Calculated properties

orthorhombic Pb$_2$Y in Cmcm, r²SCAN geometry, c < a < b setting by r2SCAN+SOC + Boltzmann transport with a constant relaxation time (remark: the same calculation in r2SCAN missed its lab check on Hall coefficients for a constant mean free path; a component's sign depends on the scattering that is assumed) => ordinary Hall effect (OHE) coefficient in a weak a-axis magnetic field at 295 K (negative for electrons) -0.900 ×10⁻¹⁰ m³/C, ordinary R$_H$ (B ∥ b, B → 0, 295 K) -0.316 ×10⁻¹⁰ m³/C, low-field ordinary Hall coefficient R$_H$ at 295 K for B ∥ c -1.50 ×10⁻¹⁰ m³/C, ordinary Hall coefficient R$_0$ in the weak-field limit at 295 K, averaged over directions (negative for electron-like carriers) -0.905 ×10⁻¹⁰ m³/C
B2 PdMg, DFT-r2SCAN optimised crystal structure by PBEsol + Boltzmann transport with a constant mean free path (remark: the same calculation in r2SCAN missed its lab check; the lattice has imaginary phonons at 295 K in one or more functionals) => ordinary low-field Hall coefficient R$_H$ at 295 K (negative for electrons) -0.586 ×10⁻¹⁰ m³/C
triclinic Pd$_2$BiO$_4$ in P$\bar{1}$, crystal structure from r²SCAN, cell edges a, b, c in order of increasing length by r2SCAN+SOC + Boltzmann transport with a constant mean free path (remark: the same calculation in r2SCAN missed its lab check; it has a gap, or nearly one, in some functional, so may be no metal; a component's sign depends on the scattering that is assumed; so anisotropic that a polycrystal's value can lie far from the mean) => ordinary Hall coefficient R$_0$ in the weak-field limit at 295 K, averaged over directions (negative for electron-like carriers) -24.0 ×10⁻¹⁰ m³/C
cubic InCu$_4$Ca in F$\bar{4}$3m, DFT-r2SCAN optimised crystal structure by LAK + Boltzmann transport with a constant mean free path (remark: the same calculation in r2SCAN missed its lab check; the mean Hall coefficient's sign depends on the scattering that is assumed) => ordinary low-field Hall coefficient R$_H$ at 295 K (negative for electrons) 0.231 ×10⁻¹⁰ m³/C
Ti2Ni-type RhHf$_2$, DFT-r2SCAN optimised crystal structure by HSE06 + Boltzmann transport with a constant mean free path (remark: the same calculation in r2SCAN missed its lab check; the mean Hall coefficient's sign depends on the scattering that is assumed; may not be converged) => ordinary low-field Hall coefficient R$_H$ at 295 K (negative for electrons) -0.329 ×10⁻¹⁰ m³/C
tetragonal CuHf$_4$P in P4/mcc, DFT-r2SCAN optimised crystal structure by r2SCAN+SOC + Boltzmann transport with a constant relaxation time (remark: the same calculation in r2SCAN missed its lab check on Hall coefficients for a constant mean free path) => ordinary Hall effect (OHE) coefficient in a weak a-axis magnetic field at 295 K (negative for electrons) 1.65 ×10⁻¹⁰ m³/C, low-field ordinary Hall coefficient R$_H$ at 295 K for B ∥ c 2.58 ×10⁻¹⁰ m³/C, ordinary Hall coefficient R$_0$ in the weak-field limit at 295 K, averaged over directions (negative for electron-like carriers) 1.96 ×10⁻¹⁰ m³/C
CdMo6S8 in R-3, r2SCAN structure by HSE06 + Boltzmann transport with a constant mean free path (remark: the same calculation in r2SCAN missed its lab check) => ordinary Hall effect (OHE) coefficient in a weak a-axis magnetic field at 295 K (negative for electrons) 3.21 ×10⁻¹⁰ m³/C, low-field ordinary Hall coefficient R$_H$ at 295 K for B ∥ c -6.21 ×10⁻¹⁰ m³/C, ordinary Hall coefficient R$_0$ in the weak-field limit at 295 K, averaged over directions (negative for electron-like carriers) 0.070 ×10⁻¹⁰ m³/C
hexagonal GaAuHf in P$\bar{6}$m2, DFT-r2SCAN optimised crystal structure by PBEsol + Boltzmann transport with a constant mean free path (remark: the same calculation in r2SCAN missed its lab check; the mean Hall coefficient's sign depends on the scattering that is assumed) => ordinary Hall effect (OHE) coefficient in a weak a-axis magnetic field at 295 K (negative for electrons) -13.9 ×10⁻¹⁰ m³/C, low-field ordinary Hall coefficient R$_H$ at 295 K for B ∥ c 18.0 ×10⁻¹⁰ m³/C, ordinary Hall coefficient R$_0$ in the weak-field limit at 295 K, averaged over directions (negative for electron-like carriers) -3.27 ×10⁻¹⁰ m³/C
hexagonal LiB in P6$_3$/mmc, DFT-r2SCAN optimised crystal structure by r2SCAN + Boltzmann transport with a constant mean free path (remark: this method missed its lab check; the lattice has imaginary phonons at 295 K in one or more functionals; the mean Hall coefficient's sign depends on the scattering that is assumed; the bands' parts of the mean Hall coefficient nearly cancel, so unequal scattering could change even its sign; so anisotropic that a polycrystal's value can lie far from the mean) => ordinary Hall effect (OHE) coefficient in a weak a-axis magnetic field at 295 K (negative for electrons) -5.53 ×10⁻¹⁰ m³/C, low-field ordinary Hall coefficient R$_H$ at 295 K for B ∥ c 0.552 ×10⁻¹⁰ m³/C, ordinary Hall coefficient R$_0$ in the weak-field limit at 295 K, averaged over directions (negative for electron-like carriers) -3.51 ×10⁻¹⁰ m³/C
TiNiAs in Pnma, r2SCAN structure, axes b < a < c by r2SCAN+SOC + Boltzmann transport with a constant relaxation time (remark: the same calculation in r2SCAN missed its lab check on Hall coefficients for a constant mean free path; a component's sign depends on the scattering that is assumed) => ordinary Hall effect (OHE) coefficient in a weak a-axis magnetic field at 295 K (negative for electrons) 1.72 ×10⁻¹⁰ m³/C, ordinary R$_H$ (B ∥ b, B → 0, 295 K) 0.522 ×10⁻¹⁰ m³/C, low-field ordinary Hall coefficient R$_H$ at 295 K for B ∥ c 2.59 ×10⁻¹⁰ m³/C, ordinary Hall coefficient R$_0$ in the weak-field limit at 295 K, averaged over directions (negative for electron-like carriers) 1.61 ×10⁻¹⁰ m³/C
orthorhombic AlLu in Pbcm, r²SCAN geometry, c < a < b setting by LAK + Boltzmann transport with a constant relaxation time (remark: the same calculation in r2SCAN missed its lab check on Hall coefficients for a constant mean free path; the mean Hall coefficient's sign depends on the scattering that is assumed) => ordinary Hall effect (OHE) coefficient in a weak a-axis magnetic field at 295 K (negative for electrons) 3.70 ×10⁻¹⁰ m³/C, ordinary R$_H$ (B ∥ b, B → 0, 295 K) -0.469 ×10⁻¹⁰ m³/C, low-field ordinary Hall coefficient R$_H$ at 295 K for B ∥ c 0.881 ×10⁻¹⁰ m³/C, ordinary Hall coefficient R$_0$ in the weak-field limit at 295 K, averaged over directions (negative for electron-like carriers) 1.37 ×10⁻¹⁰ m³/C
tetragonal AgHf$_2$ in I4/mmm by r2SCAN + Boltzmann transport with electron-phonon scattering (remark: this method missed its lab check on Hall coefficients for a constant mean free path) => ordinary Hall effect (OHE) coefficient in a weak a-axis magnetic field at 295 K (negative for electrons) 9.92 ×10⁻¹⁰ m³/C, low-field ordinary Hall coefficient R$_H$ at 295 K for B ∥ c 3.00 ×10⁻¹⁰ m³/C, ordinary Hall coefficient R$_0$ in the weak-field limit at 295 K, averaged over directions (negative for electron-like carriers) 7.61 ×10⁻¹⁰ m³/C, lattice-scattering-limited Hall mobility at 295 K based on averages over directions 42 cm²/(V s)